DFT results

Within DFT (r2SCAN), Ba$_3$GaGe$_3$ [Imm2, no. 44] is found to have a field gradient Vzz (Ga) of -1.78 ×10²¹ V/m², a field gradient's asymmetry (Ga) of 0.82, a quadrupole coupling size (Ga) of 7.37 MHz and a highest NQR line (Ga) of 4.07 MHz.